First-principles data

amorphous In-Zn-O with In:Zn = 5:1, In atom (bonded to 5 O; 3.80 Å from the defect) at interstitial H (charge -1; as H on metal; nearest metals Zn at 1.8 Å, In at 2.0 Å, In at 3.3 Å, In at 3.3 Å and In at 3.4 Å)
functional: HSE06 on r2SCAN geometries
remark: such values missed their lab check, which had only other elements; a learned potential made the glass; usually not the lowest form at this charge
¹¹⁵In quadrupolar coupling constant C_Q: -178 MHz

amorphous Ga-Zn-O with Ga:Zn = 5:1, O atom (neighbours Ga at 1.83 Å (which has 4 O), Zn at 1.91 Å (4 O), Ga at 1.91 Å (5 O)), defect-free, melt-quenched sample 3, broadened by 1 eV, energy scale aligned to the experimental peak of ZnO
functional: r2SCAN with half a core hole
remark: such values missed their lab check; a learned potential made the glass
onset energy of the oxygen K-edge NEXAFS spectrum at the 0.25 Mb level: 532.36 eV
centroid energy of the O K-edge absorption spectrum between 528 and 548 eV: 539.24 eV
O K-edge XAS peak position (1st of 4 peaks): 535.5 eV
energy of the 2nd of 4 peaks in the O K-edge XANES: 538.6 eV
photon energy at the 3rd of 4 O K-edge absorption maxima: 541.5 eV
position of the 4th of 4 absorption peaks at the O K edge: 543.9 eV